DFT results

According to ωB97M-V/C-PCM//B3LYP-D4, the aqueous cleavage of the In-O bond of In(OH)2(H2O)-OIn(OH)2(H2O) (a cluster model of In2O3) by H3PO4 (3 further explicit waters, etchant at 1 mol/L, a path on which the metal first binds the new group) (remark: this method missed its lab check; includes the metal's uptake of water; the metal may hold too few waters; forms with a further bridge, which can be much lower, were left out) has a complexation free energy at 25 °C (reactant complex minus separated reactants) of -80.5 kJ mol⁻¹, an activation free energy from the separated reactants to the first transition state (In–O bond formation) at 25 °C of -66.4 kJ mol⁻¹, a relative free energy ΔG of IM1 at 25 °C (bond still intact, new ligand other than water at the metal centre, separated reactants taken as zero) of -72.0 kJ mol⁻¹, a ΔG(IM2) relative to isolated reactants (bond unbroken, new metal-bound group other than H₂O, T = 25 °C) of -99.1 kJ mol⁻¹, a G_rel of the 3rd TS (In-O bond-forming step, T = 25 °C, zero at separated reactants) of -98.2 kJ mol⁻¹ and a Gibbs energy ΔG at 25 °C of the third intermediate referenced to the separated reactants (uncleaved bond, new ligand other than water at the metal centre) of -118.0 kJ mol⁻¹.
At the r2SCAN + Kubo-Greenwood on PBEsol geometries level, randomly placed interstitial N atoms in Ta in Im-3m (12.0 per 100 lattice sites, atoms at rest, averaged over directions) (remark: not checked against measurements) shows a ρ_res of 63.2 uOhm cm and a ratio of residual resistivity ρ_0 to defect content of 5.3 μΩ cm per % of sites.
According to PBEsol, monoclinic P21/c Hf0.5Zr0.5O2 with 6.25% cation-site Er doping and 1.56% of O sites vacant for charge compensation (in-plane lattice fixed to the polar phase's (001) plane at -2% biaxial strain, most stable orientation of this phase, one Hf15Zr15Er2O63 special quasirandom structure) (remark: not checked against measurements) has a tr(ε^S)/3 (static, relative) of 18.1, a static ε^S_33 in the film frame, long axis along the normal and twofold axis in the plane of 15.7, a mean high-frequency relative permittivity of 5.08, a minimum principal value of the static relative permittivity tensor at fixed strain of 15.5, a middle principal static relative permittivity at fixed strain of 18.9 and a largest principal low-frequency dielectric constant, clamped (fixed strain) of 19.8.
At the r2SCAN level, an O atom (bonded to 1 In, 1 Ga and 1 Zn; 2.44 Å from the defect) at interstitial H (charge -1; as a hydroxyl; nearest metals In at 2.5 Å, In at 2.7 Å, Zn at 2.7 Å, In at 2.7 Å and In at 2.9 Å) in amorphous InGaZnO4 with a low mass density of 5.53 g cm⁻³ (remark: not checked against measurements; a learned potential made the glass; metals trap two of the electrons, and in HSE06 such forms are almost never as stable as charge +1; includes a lasting rearrangement of the glass; without the cell's charged background, about 0.2 eV higher per unit of positive charge; with the core hole its sign may differ) shows an initial-state O 1s core-level shift (CLS) from the mean O binding energy in the defect-free film of -0.26 eV and an initial-state O 1s core-level binding energy shift relative to the same atom in the defect-free structure of -0.08 eV.
According to PBEsol, atomic N_ads on the (0001) face of Ru in P63/mmc, No. 194 (A-type step (close-packed, square microfacet) on the unreconstructed stepped (01-19) surface, terraces averaging 10.5 Å in width between alternating A- and B-type steps, N adsorbed in an hcp hollow at the terrace center, coordinated to 3 terrace Ru, 1 N per 8.1 Å of step length) (remark: converged only to about 0.04 eV) has a work-function shift Δφ with respect to the clean surface of 0.04 eV.
At the TASK on r2SCAN geometries level, Sn-doped SiGe (F-43m, 7.3×10²⁰ cm⁻³, 3.12% of Ge sites substituted) (ordered-alloy model without spin-orbit coupling, periodic arrangement of neutral dopant atoms, undoped bulk r2SCAN cell dimensions) (remark: the same calculation in HSE06 missed its lab check) shows a theoretical dopant-induced band-gap change ΔE_g between host-derived band edges of -0.028 eV.
According to detailed balance with unit sticking on optB88-vdW//rev-vdW-DF2, Al(iPr-amd)Cl2 adsorbed on Al-terminated θ-CuAl2(001) (iPr-amd: N,N'-diisopropylacetamidinate) (remark: the same calculation in rev-vdW-DF2 missed its lab check on binding energies) has a log10 of the rate constant for desorption in s⁻¹ at 200 °C of 7.5, a log10 of the rate constant for desorption in s⁻¹ at 300 °C of 10.0 and a log10 of the rate constant for desorption in s⁻¹ at 400 °C of 11.7.
According to r2SCAN on HSE06 geometries, As on C's site in C in Fd-3m (charge 0, spin 1/2, about C3v symmetry, nucleus: C with 4 C at 1.52 to 1.56 Å, 2.55 Å from the atom with the most spin, mean of 3 alike) (remark: the cell is far too small for this state; in a test radical the isotropic part was over 25% off the all-electron value) has a carbon-13 contact hyperfine coupling of 33.9 MHz and an anisotropic ¹³C HFC A_aniso (A∥ = A_iso + 2A_aniso) of -0.25 MHz.
According to r2SCAN+rVV10, the reaction PH3 → PH2* + H* (with the H going to the surface's O, opening one of the surface's Si-O bonds) on methyl-terminated amorphous SiO2 with residual OH (2.8 Si-CH3 and 1.4 OH per nm²), a model of SiOCH (in-plane cell area 1.45 nm²) (remark: not checked against measurements; one patch of a glass that a learned potential made; the slab may have a lower form) has a final-state energy with products adsorbed, relative to reactants at infinite separation of 1.39 eV.
At the r2SCAN+rVV10 level, SiH2(NHtBu)2 adsorbed on hydroxylated monoclinic HfO2(-111), with 2.3 terminal OH, 2.3 bridging OH and 2.3 H2O per nm² (adsorbed without dissociation, 0.76/nm²) (remark: not checked against measurements) shows an adsorbate binding energy E_b (more negative = stronger binding) of -1.24 eV.
At the r2SCAN-D4//ωB97X-D3(BJ) level, the gas-phase dissociation SnH3(NEt2) → SnH3 + NEt2 (remark: not checked against measurements) shows a dissociation energy at 0 K of 2.22 eV.
According to r2SCAN with HSE06 band edges, As_i in tetragonal O3PbTi in P4mm, No. 99 (remark: a lower state may be missing; an unsure finite-size correction; the host's gap is unsure) has an E(3+/5+) - E_VBM of 0.78 eV and an E_CBM - E(3+/5+) of 2.28 eV.
At the LC-ωPBE-D3(BJ)/SMD//B3LYP-D4 level, H2PO4⁻-assisted hydrolysis of the Si–N bond in Si(OH)3-NH2 (a silicon nitride cluster model) in aqueous solution (3 additional explicit waters, etchant concentration 1 mol/L, associative mechanism, alternative to the lowest-energy path located) (remark: this method missed its lab check; ωB97M-V's Si-N barriers are far below those from measured etch rates) shows an activation free energy at 25 °C (largest rise from the reactants or any earlier minimum) of 63.3 kJ mol⁻¹.
According to ωB97M(2)//PBE0-D3(BJ), the gas-phase reaction SiMe3(NC4H8) + HF → SiMe2F(NC4H8) + CH4 (NC4H8: pyrrolidino) (remark: not checked against measurements; the barrier from the reactants' complex may be much higher) has a single-step enthalpy barrier at 298 K from separated reactants of 129.6 kJ mol⁻¹.
At the r2SCAN level, the B_Si substitution at the CSL Σ5 (310)[001] symmetric tilt boundary in CaF2-structured CoSi2 (lowest-energy site, one solute atom per 0.89 nm²) shows a nearest Co neighbor distance of the B solute of 1.96 Å, a nearest Si neighbor distance of the B solute of 2.09 Å, a Bader charge of the boron solute of -0.75 e and a Voronoi volume of the B solute of 13.0 Å^3.
According to HSE06 ΔSCF on r2SCAN+rVV10 geometries, an N atom (bonded to 2 C and 2 Al; one of 2 alike) of gaseous tris(dimethylamido)aluminium dimer ([Al(NMe2)3]2) (single molecule in vacuum) (remark: its lab check passed, but lacked some of these elements) has a N 1s XPS binding energy on the vacuum scale with single-line experimental calibration of 404.29 eV and a N 1s CLS relative to N coordinated to 3 H in an isolated NH3 molecule of -1.23 eV.
According to PBE0-D3(BJ)//ωB97X-D3(BJ), the gas-phase dissociative ionization e⁻ + TiCl3(OMe) → TiCl2(OMe) + Cl⁺ + 2 e⁻ (remark: not checked against measurements) has a thermodynamic threshold energy at 0 K of 16.92 eV.
At the PBE0-D3(BJ)//ωB97X-D3(BJ) level, the gas-phase dissociative electron attachment e⁻ + Si(NMe2)3(OMe) → Si(NMe2)3⁻ + OCH3 (remark: not checked against measurements) shows a thermodynamic threshold energy at 0 K of 3.97 eV.
According to r2SCAN+rVV10, the etch step (*Si)GeH(OH)2 → *Si(OH) + GeH(OH)(g) (GeH(OH) leaving) on Si(111), with one H on each top Si atom (1.15 nm² cell) (remark: so low a frequency is only rough) has a lower limit of the transition-state imaginary vibrational frequency of 189 cm^-1.
At the HSE06-D3(BJ)//r2SCAN+rVV10 with a ωB97M-V cluster correction level, the etch step (*N)2(*NH)SiH + HF(g) + H2O(g) → (*N)2(*NH)SiF + H2(g) + H2O(g) (HF replacing H, with H2O as the proton's relay) on (0001)-oriented β-Si3N4 covered by NH2 and NH species at respective areal densities of 6.0 and 6.0 per nm² (A_cell = 1.50 nm²) (remark: not checked against measurements) shows a pre-reaction coadsorption energy of the two molecules (negative values indicate binding) of -1.21 eV, an energy of reaction for infinitely separated reactants and products of -1.52 eV, an energy of the adsorbed products relative to the separated reactants of -2.01 eV and a desorption energy E_des of both gas-phase products of 0.49 eV.
According to r2SCAN, substitutional Y at the Al site in an amorphous Al2O3 stack between Mo(110) electrodes with 6.2 extra O/nm² (2.4 Å from the outermost electrode plane at interface 1, site bonded to 5 O, 8.9×10¹³ cm⁻²) (remark: one site in one model) has a Bader charge transfer from defect to electrode, in electrons gained by the electrode of 0.07, an Y–O bond length, the shortest bond of the Y atom of 2.12 Å and a QTAIM atomic charge of Y of 2.13 e.
According to HSE06 on r2SCAN geometries, an O atom (bonded to 4 Zn; 2.96 Å from the defect) at interstitial H (charge -1; as H on metal; nearest metals Zn at 1.7 Å, Zn at 1.8 Å, Zn at 2.5 Å, Zn at 2.6 Å and Zn at 3.0 Å) in amorphous In-Zn oxide (In:Zn = 1:3) (remark: such values missed their lab check; a learned potential made the glass; usually not the lowest form at this charge; includes a lasting rearrangement of the glass) has a C_Q(¹⁷O) of -3.85 MHz.
According to TASK, near-interface oxygen vacancy in a-Al2O3/a-SiO2 (distance to interface 1 = 4.4 Å, in a-Al2O3, Al coordination number 3) (remark: one site in one model; a metastable level in HSE06; the same calculation in HSE06 missed its lab check) has a defect level (-1/-2) above E_V of a-Al2O3 of 4.82 eV.
At the HSE06 on r2SCAN geometries level, a Zn atom (bonded to 5 O; 2.74 Å from the defect) at an O vacancy (charge 0; the missing O was bonded to 2 In and 1 Ga; nearest metals Ga at 1.6 Å, In at 1.9 Å, In at 2.6 Å, Zn at 2.7 Å and Zn at 2.9 Å) in amorphous phase of In-Ga-Zn-O with 2:1:1 cation stoichiometry (remark: such values missed their lab check; a learned potential made the glass) shows a QCC C_Q for Zn-67 of 9.1 MHz.